Computed values

Within HSE06 ΔSCF, a Hf atom (bonded to 7 O at 2.02 to 2.31 Å; 6.5 Å from the defect's centre; 4.1 Å into the monoclinic HfO2 from the interface) at interstitial H (charge +1; 0.2 Å into the monoclinic HfO2 from the interface) in a stack of monoclinic HfO2(001) film on an amorphous SiO2 substrate (remark: atoms' shifts narrowly missed their lab check; one small model of the interface; the frozen core made Hf's shifts 21% too large in test molecules) is found to have an E_B(Hf 4f, with defect) − E_B(Hf 4f, same atom without defect) of 0.20 eV.